Calculated properties

amorphous oxide of Ga and Zn in the atomic ratio 5:1, Ga atom (with a share of the trapped electrons; neighbours O at 1.90, 1.91, 1.97 and 2.34 Å; nearest metal Ga at 2.65 Å; 1.53 Å from the defect) at an O vacancy (charge 0; the missing O was bonded to 3 Ga; nearest metals Ga at 1.5 Å, Ga at 1.6 Å, Ga at 2.2 Å, Ga at 3.1 Å and Zn at 3.5 Å) by r²SCAN ΔSCF (remark: not checked against measurements; a learned potential made the glass) => Ga 2p BE shift vs. mean Ga BE of the defect-free film -0.30 eV
CH3CHOH on Mo(110) at an initial Cp coverage of 2.3 nm⁻², 1.75 nm² cell by rev-vdW-DF2 => net Bader charge of the adsorbate -0.58 e, ΔΦ_ads -0.04 eV, highest harmonic wavenumber of the adsorbate 3497 cm^-1
bare tetragonal SrTiO3(001), SrO-ended, ordered monolayer of the carboxylic acid C5H10O2 (R-COOH → RCOO* + H*, R = butyl, H* on a surface anion), 4.95 molecules per nm², 3 per cell by BEEF-vdW on rev-vdW-DF2 geometries (remark: not checked against measurements) => monolayer formation energy per molecule from the uncoated substrate and the vapor (negative values favorable) -2.00 eV
GeO2-covered Ge(001), Ge atom (bonded to 3 Ge at 2.53 to 2.62 Å; 0.0 Å from the defect's centre; 1.1 Å into the Ge from the interface) at a Ge dangling bond (backed by three Ge) (charge -1; 1.1 Å into the Ge from the interface) in a stack by HSE06 ΔSCF (remark: atoms' shifts narrowly missed their lab check; one small model of the interface) => ΔE_B(Ge 2p) referenced to the mean E_B inside the Ge without the defect -0.92 eV